DFT results

P-4m2 AlInAs2(100) [zincblende (110)] on P63/mmc SrCuAs(10-12)
functional: r2SCAN+rVV10 with HSE06 band edges
valence-band offset (AlInAs2 minus SrCuAs): -0.80 eV
conduction-band offset (AlInAs2 minus SrCuAs): 0.07 eV

Cu2ZnSiS4 (010) covered by MgO (100)
functional: r2SCAN+rVV10 with HSE06 band edges
valence-band offset (MgO minus Cu2ZnSiS4): -0.72 eV
conduction-band offset (MgO minus Cu2ZnSiS4): 3.27 eV

RuAl2 (101) covered by InF3 (10-14)
functional: r2SCAN+rVV10 with HSE06 band edges
valence-band offset (InF3 minus RuAl2): -5.05 eV
conduction-band offset (InF3 minus RuAl2): 0.80 eV

RuTe2 (110) covered by Si3Ge (112) [diamond structure (110)]
functional: r2SCAN+rVV10 with HSE06 band edges
valence-band offset (Si3Ge minus RuTe2): 0.85 eV
conduction-band offset (Si3Ge minus RuTe2): 0.97 eV

ZnGeN2 (010) covered by Cu2ZnGeS4 (001)
functional: r2SCAN+rVV10 with HSE06 band edges
valence-band offset (Cu2ZnGeS4 minus ZnGeN2): 0.71 eV
conduction-band offset (Cu2ZnGeS4 minus ZnGeN2): -0.89 eV

F-43m BeTe(110) on F-43m CuBr(110)
functional: r2SCAN+rVV10 with HSE06 band edges
remark: not checked against measurements
valence-band offset (BeTe minus CuBr): 0.67 eV
conduction-band offset (BeTe minus CuBr): 0.87 eV

Ge (110) covered by MgAl2O4 (110)
functional: r2SCAN+rVV10 with HSE06 band edges
valence-band offset (MgAl2O4 minus Ge): -4.61 eV
conduction-band offset (MgAl2O4 minus Ge): 1.99 eV

trigonal La2O3 (0001) covered by cubic ZnS (111)A
functional: r2SCAN+rVV10 with HSE06 band edges
valence-band offset (ZnS minus La2O3): 1.41 eV
conduction-band offset (ZnS minus La2O3): -0.46 eV

I4/mmm Bi2O2Te(103) on P-3m1 BaMg2P2(0001)
functional: r2SCAN+rVV10 with HSE06 band edges
valence-band offset (Bi2O2Te minus BaMg2P2): 0.21 eV

AgInSe2 (101) covered by AgInS2 (101)
functional: r2SCAN+rVV10
remark: not checked against measurements
valence-band offset (AgInS2 minus AgInSe2): -0.27 eV
conduction-band offset (AgInS2 minus AgInSe2): 0.18 eV

Pbam Ca2SnO4(010) on P-62m SrP(10-10)
functional: r2SCAN+rVV10 with HSE06 band edges
valence-band offset (Ca2SnO4 minus SrP): -3.17 eV
conduction-band offset (Ca2SnO4 minus SrP): 0.17 eV

AlGaAs2 (100) [zincblende (110)] covered by Se (10-10)
functional: r2SCAN+rVV10 with HSE06 band edges
valence-band offset (Se minus AlGaAs2): 0.16 eV
conduction-band offset (Se minus AlGaAs2): -0.02 eV